DFT results

Q: What does PBEsol+DMFT give for MgCaNi2P2 (#164)?
A: The largest lasting moment of a d shell in the paramagnet is 0.057 μB, the largest instantaneous moment of a d shell is 0.944 μB and the mass enhancement of the quasiparticles is 1.224.

Task: estimate the r2SCAN meta-GGA result for CaAuLi (Imm2).
Answer: density 6.168 g/cm³, mean distance to the nearest neighbour 2.802 Å, lattice constant a 4.502 Å, lattice constant b 7.514 Å, lattice constant c 7.766 Å and mean distance from the Li site to its 10 nearest neighbours 3.035 Å

Task: estimate the DFT (PBEsol) result for TiWTaC3 (P3m1).
Answer: volume 10.3 Å³/atom

Task: estimate the TM result for Mg2NiAu3 (#166).
Answer: formation energy -0.19 eV/atom

Task: estimate the DFT-LDA result for Al5PSb4 (#160) (P = 1.5 GPa).
Answer: volume 26.4 Å³/atom

Task: estimate the HSE06 hybrid DFT result for Ta3Nb5Mo4 (#139).
Answer: calculated band gap 0.00 eV

Task: estimate the DFT (PBEsol) result for nickel monogermanide (#198) (constrained to the NiSi lattice).
Answer: density of states within about 0.2 eV of the Fermi level 0.344 states/eV per atom

Q: What does HISS+SOC give for BaCaZn (I4mm)?
A: The calculated band gap is 0.00 eV.

Q: What does rSCAN give for Al2Te2ClBr (Cm) (remark: doubtful: it includes the strain energy of another functional's geometry)?
A: The formation energy is -1.03 eV/atom.

Task: estimate the PET-OMat-S+D3(BJ) (machine-learned potential) result for lithium zinc nitride (#216).
Answer: shear modulus (Hill average) 91.39 GPa, Young's modulus (Hill average) 220.6 GPa, elastic constant C11 286.1 GPa, elastic constant C12 45.26 GPa, elastic constant C44 75.91 GPa and Poisson's ratio (Hill average) 0.207

Q: What does MACE-MPA-0+D3(BJ) (machine-learned potential) give for In3GaSe4 (#160) (remark: without LO-TO splitting)?
A: The highest zone-center phonon frequency is 252 cm-1.

Q: What does DFT (PBEsol) give for CdZn3Te4 (R3m) (remark: without LO-TO splitting)?
A: The highest zone-center phonon frequency is 193 cm-1.